1. tetragonal Cu4Ni4Pd (space group I4/mmm): GGA-PBEsol bulk modulus K 196 GPa
2. orthorhombic Al6HfSc2Zr3 (space group Imm2): r2SCAN meta-GGA enthalpy of formation -0.46 eV/atom
3. hexagonal AlHf3N2 (space group P63/mmc): r2SCAN+SOC DOS within ~0.4 eV of E_F 0.339 states/eV per atom
4. SrNiTeO6 (space group P312), (11-20) surface, 7.5 Å film: r2SCAN+rVV10 (remark: doubtful: the cells may be in different spin or electronic states, so their differences needn't come from the stated change) electron affinity χ 5.89 eV